Computed values

Compound  Case  Theory  Remark  Result
gaseous GeH3I⁺  doublet, cation of: iodogermane  ωB97X-D3(BJ)  -  distance from central Ge to ligand H 1.516 Å; germanium–iodine distance 2.638 Å; smallest H–Ge–H bond angle 117 degrees; largest angle subtended at Ge by two H atoms 118 degrees; minimum bond angle θ(H–Ge–I) 96 degrees; θ_max(H–Ge–I) 101 degrees
gas-phase reaction SiF3I → SiF3 + I  -  a collision-limit estimate on r2SCAN-D4//PBE0-D3(BJ) with Lindemann falloff  not checked against measurements  log10 of an upper bound on the rate constant in s⁻¹ at 300 °C, in 100 Pa of N2 -13.6
monoanion [SbF2(OH)4]⁻ in water solution  octahedral, S = 0  ωB97M-V/SMD//B3LYP-D4 with no outer waters  -  IAO-derived charge on the antimony atom 2.48 e; ⟨q_IAO⟩ of the F ligands -0.67 e; mean IAO charge of the hydroxo ligands -0.54 e; IAO charge on the most positive H 0.403 e
Hf2Si2O5N2 in the amorphous state  reaction Hf-O + H2O → Hf-OH + H-O of one molecule with one Hf-O bond, attack at the Hf of one HfO6 unit, 1.96 Å bond picked for low final-state energy, leaving O shared by 2 Hf with a bridging angle of 147°  r2SCAN on r2SCAN+rVV10 geometries  barely checked against measurements; a learned potential made the glass; other bonds change too; probably about 0.2 eV too low, to judge by coupled cluster on molecules; the search is unsure in glasses with a metal; the attacked bond doesn't fully break  transition-state energy relative to the gas-phase molecule and pristine glass -0.47 eV; energy barrier relative to the most stable pre-reaction complex at the bond 1.08 eV